With r2SCAN with semicore states, we obtain for an In atom (bonded to 5 O at 2.09 to 2.21 Å) in amorphous InGaZnO4 of low density (4.75 g/cm³) (defect-free, quenched sample 3) (remark: such values missed their lab check, which had only other elements; a learned potential made the glass) an indium-115 quadrupolar coupling C_Q of 198 MHz.